First-principles data

We ran PET-MAD-S 1.6 (machine-learned potential) on InGaPSb (Cm) and found that its max. Γ phonon freq. (computed cell) is 316.4 cm-1.
When a neutral missing vanadium atom in Cr₂VO₄ (#227) (vs. pure elements, 28 atoms/cell) is calculated with DFT (PBEsol), the defect formation energy is -0.08 eV.
We ran PBE+D3(BJ) on a two-dimensional (2D) nanosheet of MoReS₄ (#51) (layer count 2) and found that its work function is 4.39 eV.
When Ti₃SnO₈ (#21) is calculated with MACE-MPA-0 (machine-learned potential), the Debye temperature from elastic wave velocities is 499.5 K.
When Ta₄Cr₃WN₈ (#187) is calculated with PET-OMat-S (machine-learned potential), the Debye temperature from elastic wave velocities is 562.7 K.
When In₃Al₂P₃As₂ (#8) is calculated with AM05, the computed largest gap near E_F is 0.922 eV and the computed electronic gap between occupied and empty levels is 0.922 eV.
When Hf₃Rh₃SiGe₂ (#174) is calculated with vdW-DF-cx, the electronic DOS in a window of about ±0.4 eV centered on the Fermi energy is 0.551 states/eV per atom.
We ran optB86b-vdW on TiTa (#65) and found that its electronic DOS in a window of about ±0.2 eV centered on the Fermi energy is 1.732 states/eV per atom and its ⟨v_F⟩ is 3.665 10⁵ m/s.
When RuPd₂NiGe₂ (#115) is calculated with MACE-MPA-0 (machine-learned potential), the ΔH_f is -0.34 eV per atom.
We ran PBE+D3(BJ) on YMoSe₃ (#156) and found that its electronic DOS in a window of about ±0.2 eV centered on the Fermi energy is 0.490 states/eV per atom, its DOS spin polarization near E_F is 0.49 % and its highest spin magnetic moment among all atomic sites is 1.009 μB.
We ran WC on BeAlCo₂ (#225) (remark: doubtful: it includes the strain energy of another functional's geometry) and found that its energy of mixing ΔE_mix (reference states: BeCo and AlCo, both in space group Pm-3m) is 39.76 meV/atom.
When a silver atom occupying a magnesium lattice site (site 2 of 3) in Mg₃PAs (#6) (on 1 of 18 sublattice sites) is calculated with SCAN (remark: doubtful: it includes the strain energy of another functional's geometry), the substitutional energy is 1.88 eV.